## ZrSiO<sub>4</sub> in I4<sub>1</sub>/amd, Sn<sub>Si</sub>
r2SCAN results
remark: the spin is unsure
unpaired-spin count for q = +3: 1
unpaired-spin count for q = +2: 0.0
unpaired-spin count for q = 0: 0.0
unpaired-spin count for q = -2: 0.0

## galena (PbS) in Fm-3m, Si on S's site
r²SCAN+rVV10 results
unpaired-spin count for q = -1: 1
unpaired-spin count for q = -2: 0.0

## ordered ZnSe<sub>0.25</sub>S<sub>0.75</sub> in P-43m, O<sub>i</sub>, ordered phase of the alloy
r2SCAN results
remark: the spin is unsure; a lower state may be missing
unpaired-spin count for q = +1: 1
unpaired-spin count for q = 0: 0.0
unpaired-spin count for q = -2: 0.0
O local moment for q = +1 (PAW sphere): 0.16 μB

## rhombohedral LaAlO<sub>3</sub> in R-3c, Bi<sub>La</sub>
r2SCAN results
remark: the spin is unsure
unpaired-spin count for q = 0: 0.0
unpaired-spin count for q = -1: 1
Bi local moment for q = -1 (PAW sphere): 0.57 μB

## InAl3As4 in P-43m, Sr on Al's site, an ordered alloy
r2SCAN results
unpaired-spin count for q = 0: 1
unpaired-spin count for q = -1: 0.0

## A-La<sub>2</sub>O<sub>3</sub>, Ir<sub>La</sub>
r2SCAN results
remark: the spin is unsure
unpaired-spin count for q = +4: 2
unpaired-spin count for q = +3: 3
unpaired-spin count for q = +2: 2
unpaired-spin count for q = +1: 3
unpaired-spin count for q = 0: 2
unpaired-spin count for q = -1: 1

## orthorhombic perovskite PbZrO<sub>3</sub> in Pbam, As<sub>O</sub>, substitutional on Wyckoff letter e (multiplicity 4), CN(Zr) = 2, CN(Pb) = 2, overall mean neighbour distance 2.33 Å
r2SCAN results
unpaired-spin count for q = +7: 0.0
unpaired-spin count for q = +5: 0.0
unpaired-spin count for q = +4: 1
unpaired-spin count for q = +3: 0.0
unpaired-spin count for q = -1: 0.0

## MgZn3Se4 in P-43m, Si on Se's site, an ordered alloy
r2SCAN results
remark: the spin is unsure
unpaired-spin count for q = +4: 0.0
unpaired-spin count for q = +2: 0.0
unpaired-spin count for q = +1: 1
unpaired-spin count for q = -1: 1
unpaired-spin count for q = -2: 0.0
Si local moment for q = +1 (PAW sphere): 0.19 μB